Calculated properties

We ran r²SCAN+rVV10 on RbNpSn2Br8 (P2/m, No. 10) and found that its hole mass (at 15° from [101]) is 2.7 m_e and its hole mass (at 16° from [10−1]) is 18 m_e. When Ir4ZnAl3 (R-3m, No. 166) is calculated with r²SCAN, the interband ε2 (3 eV) is 11 and the interband ε2 (5 eV) is 7.4. When RhAuZn2 (P4/mmm, No. 123) is calculated with r²SCAN, the colour CIELAB (L*) is 75, the colour CIELAB (a*) is 3, the colour CIELAB (b*) is -1 and the colour CIELAB (C*) is 3. We ran r²SCAN+rVV10 on C16H20O2 (P-1, No. 2) and found that its electrons per atom (filled shells, C 2p) is 2.9, its band centre from the valence band top (filled shells, C 2p) is -5.27 eV, its electrons per atom (filled shells, H 1s) is 0.7, its band centre from the valence band top (filled shells, H 1s) is -5.62 eV, its electrons per atom (filled shells, O 2p) is 4.2 and its band centre from the valence band top (filled shells, O 2p) is -5.05 eV.